formula	case	method	remark	stable charge with the Fermi level at the VBM of amorphous ZrO2 [e]	stable charge with the Fermi level at the CBM of amorphous ZrO2 [e]
an O vacancy near the interface of amorphous ZrO2 on amorphous Al2O3	1.9 Å into the amorphous Al2O3 from interface 1, at a site bonded to 3 Al	HSE06	one site in one model; shallow levels aren't counted; includes a wider rearrangement of the stack; a lower structure may be missing	2	0.00